When ScAlB2N4 [Pm] is calculated with PET-MAD-S 1.6 (machine-learned potential), the cell volume per atom is 8.9 A^3/atom.

When InCd₂AuSe₄ [Cm] is calculated with PET-OMat-S (machine-learned potential), the cell volume per atom is 29.4 A^3/atom.

We ran DFT (r2SCAN) on Zn₄SSe₂Te [P4/mmm] and found that its cell volume per atom is 19.5 A^3/atom.

When Zn₂AgTi [Fm-3m] is calculated with hybrid DFT (HSE06), the cell volume per atom is 15.5 A^3/atom.